First-principles data

Calculations on ordered FrNaTe$_{0.75}$Se$_{0.25}$ in I4mm, no. 107 with r2SCAN+D4 yield an average high-frequency dielectric constant of 4.125, a direction-averaged n(0) of 2.031 and a Δn (n$_{e}$ − n$_{o}$) of -0.018.

Calculations on CsRbTlInO$_{4}$ in P2/m, no. 10 with r2SCAN+D4 yield an average high-frequency dielectric constant of 4.415 and a direction-averaged n(0) of 2.101.

With PBEsol, we obtain for potassium lithium oxide (KLiO) in Cmce, no. 64 (+1.5% shear strain between [100] and [010]) an average high-frequency dielectric constant of 3.087 and a direction-averaged n(0) of 1.757.

With PBEsol, we obtain for ordered Ba$_{0.5}$Sr$_{0.5}$F$_{2}$ in P4/nmm, no. 129 (2 + 2 superlattice) an average high-frequency dielectric constant of 2.357, an average κ$_{L}$ at 300 K of 4.662 W/m-K, a 300 K lattice thermal conductivity (LTC) transverse to the c axis of 4.984 W/m-K, a lattice thermal conductivity κ$_{L}$ along c at 300 K of 4.020 W/m-K, a mean κ$_{lat}$ of the monoisotopic crystal at T = 300 K of 4.669 W/m-K and a direction-averaged n(0) of 1.535.

With PBEsol, we obtain for Pb$_{6}$S$_{3}$Se$_{2}$Te in P3m1, no. 156 (remark: doubtful) an average high-frequency dielectric constant of 11.81 and a direction-averaged n(0) of 3.436.

With PBEsol, we obtain for ordered Rb$_{0.25}$K$_{0.75}$CuO in Imm2, no. 44 (remark: doubtful) an average high-frequency dielectric constant of 3.901 and a direction-averaged n(0) of 1.975.

Calculations on ordered Rb$_{1.5}$K$_{1.5}$TeF in Fmmm, no. 69 with r²SCAN yield an average high-frequency dielectric constant of 3.393 and a direction-averaged n(0) of 1.842.

Calculations on BaAgBiSe3 in P21/m with PBEsol (remark: doubtful) yield an average high-frequency dielectric constant of 10.02, an average κ$_{L}$ at 300 K of 0.960 W/m-K, a mean κ$_{lat}$ of the monoisotopic crystal at T = 300 K of 0.961 W/m-K and a direction-averaged n(0) of 3.165.

Calculations on CsKGe2F6 in Pm with r²SCAN yield an average high-frequency dielectric constant of 2.364 and a direction-averaged n(0) of 1.538.

Calculations on ordered Cs$_{0.5}$Rb$_{0.5}$PbI$_{3}$ in Pmn2$_{1}$, no. 31 with r²SCAN yield an average high-frequency dielectric constant of 4.366 and a direction-averaged n(0) of 2.090.

With r²SCAN, we obtain for Si$_{4}$Se$_{5}$SO$_{2}$ in C2, no. 5 an average high-frequency dielectric constant of 4.689 and a direction-averaged n(0) of 2.165.

With r²SCAN, we obtain for NaAuGeSe$_{2}$ in P2/c, no. 13 an average high-frequency dielectric constant of 8.005 and a direction-averaged n(0) of 2.829.

With r2SCAN+D4, we obtain for calcium chloride (CaCl$_{4}$) in P-1, no. 2 an average high-frequency dielectric constant of 3.464 and a direction-averaged n(0) of 1.861.

With PBEsol+D3(BJ), we obtain for RbIF$_{6}$ in R-3, no. 148 an average high-frequency dielectric constant of 2.421, a direction-averaged n(0) of 1.556 and a Δn (n$_{e}$ − n$_{o}$) of 0.029.

With r2SCAN+D3(BJ)-ATM, we obtain for scheelite-type ScVO4 in I41/a an average high-frequency dielectric constant of 5.529, a direction-averaged n(0) of 2.351 and a Δn (n$_{e}$ − n$_{o}$) of -0.165.

Calculations on CaMgO2 in Pmmn with r²SCAN yield an average high-frequency dielectric constant of 3.371 and a direction-averaged n(0) of 1.836.